Calculated properties

Calculations on orthorhombic indium aluminum arsenide (In3AlAs4) [Pmm2, orthorhombic] with GGA-PBEsol yield an average volume per atom of 26.8 Å^3/atom.

Calculations on monoclinic scandium yttrium nitride (Sc4YN5) [C2/m, monoclinic] with LDA yield an average volume per atom of 11.5 Å^3/atom.